Calculated properties

1. Mg4ZnHg3F8 (R-3m): r2SCAN+SOC DOS within ~0.4 eV of EF 0.097 states/eV per atom
2. Sc2AlN (P63/mmc), Zn substituting for Al, 1 in 8: r2SCAN+SOC DOS within ~0.4 eV of EF 0.530 states/eV per atom
3. hexagonal Nb3S4 (P6_3/m, no. 176), point defect Te_S (6-fold site), 1 in every 16 substituted: r2SCAN DOS within ~0.4 eV of EF 0.430 states/eV per atom
4. tetragonal VCo2Ga3 (P4/mmm, no. 123): r2SCAN DOS within ~0.4 eV of EF 0.570 states/eV per atom
5. tetragonal Pd5Ag4Zn (P4/mmm, no. 123): PBEsol DOS within ~0.4 eV of EF 0.508 states/eV per atom
6. InBP2 (R3m), Ge substituting for In (site 2 of 2), 1 in 8: r2SCAN+SOC DOS within ~0.4 eV of EF 0.135 states/eV per atom
7. Hf4VS9Te (P3m1), neutral Hf vacancy (site 3 of 4), 45-atom cell: rVV10 DOS within ~0.4 eV of EF 0.250 states/eV per atom, spin polarization near EF 52.50 %, M_tot per cell 3.451 Bohr magnetons, maximum spin magnetic moment on a single atom 1.240 Bohr magnetons
8. hexagonal Ta2NbWS8 (P-6m2, no. 187): r2SCAN+rVV10 DOS within ~0.4 eV of EF 0.486 states/eV per atom
9. tetragonal Sr2Au4ZnSi3 (P-4m2, no. 115), point defect Si_Au (q = 0) (site 1 of 3), simulation box of 30 atoms: LDA DOS within ~0.4 eV of EF 0.383 states/eV per atom
10. Y2IrRh (P4/mmm): PBEsol DOS within ~0.4 eV of EF 0.429 states/eV per atom
11. tetragonal CrPd2Au (P4/mmm, no. 123), point defect Li_Au, 1 in every 8 substituted: PBEsol DOS within ~0.4 eV of EF 0.875 states/eV per atom, spin polarization near EF 75.22 %, M_tot per cell 26.38 Bohr magnetons, maximum spin magnetic moment on a single atom 3.211 Bohr magnetons
12. trigonal Sr3TaGa2O9 (P-3m1, no. 164): HSE06 DOS within ~0.4 eV of EF 0.355 states/eV per atom
13. anti-ReO3-type sodium nitride, point defect V_N (q = 0), simulation box of 32 atoms: LDA DOS within ~0.4 eV of EF 0.212 states/eV per atom
14. ZrAgZnSn (Pmmm), neutral Zr vacancy, 32-atom cell: HSE06 DOS within ~0.4 eV of EF 0.344 states/eV per atom
15. tetragonal Nb2VMo5 (I4/mmm, no. 139), point defect Ta_Nb, 12.5% Ta doping: r2SCAN DOS within ~0.4 eV of EF 0.600 states/eV per atom
16. rhombohedral Cu2ZnO4 (R3m, no. 160), point defect V_O (q = 0) (site 1 of 4), simulation box of 28 atoms: r2SCAN DOS within ~0.4 eV of EF 0.578 states/eV per atom